Computed values

CuNi2RuFe2 in C2, two-up, one-down spin sequence by hybrid DFT (HSE06) => net magnetic moment μ 0.51 Bohr magnetons per atom
Ni8CoFe3 in Cmmm, +1.5% biaxial strain parallel to (001) by DFT-LDA => net magnetic moment μ 1.24 Bohr magnetons per atom
FeLa2LiO6 in R-3, -3% biaxial strain parallel to (11-20) by r²SCAN+rVV10 (remark: not the ground state) => net magnetic moment μ 0.30 Bohr magnetons per atom
Cu2NiFe in I-4m2 by HSEsol => net magnetic moment μ 1.02 Bohr magnetons per atom
VSSe in Cm by rev-vdW-DF2 => net magnetic moment μ 0.25 Bohr magnetons per atom
Ir3PuB2 in P6/mmm, +2.4% biaxial strain parallel to (0001) by HSE12s => net magnetic moment μ 0.93 Bohr magnetons per atom
Co6MoNb in P4/mmm by DFT (r2SCAN) => net magnetic moment μ 0.67 Bohr magnetons per atom
FeMo3V4 in P4/mmm by DFT-LDA => net magnetic moment μ 0.07 Bohr magnetons per atom